Simulation summary

CaCu2Sn2 [Cmcm]; r²SCAN-L; ΔHf -0.3 eV per atom
K2O, sheet, on the lattice of Tl2O; WC (remark: without LO-TO splitting); highest phonon wavenumber at q = 0 (without LO–TO splitting) 408 cm^-1
Pb₅SnSTeSe₄ [Cm]; PBEsol; volume per atom 28 Å3/atom
SnTa₂Se₄ [C2/m]; PET-OMat-S (machine-learned potential) (remark: without LO-TO splitting); highest phonon wavenumber at q = 0 (without LO–TO splitting) 245 cm^-1